amorphous InGaZnO4, O atom (bonded to 1 In, 1 Ga and 2 Zn at 1.99 to 2.23 Å), defect-free, quenched sample 7 by LAK on r2SCAN geometries (remark: such values missed their lab check; a learned potential made the glass) => quadrupole coupling C_Q of ¹⁷O 1.59 MHz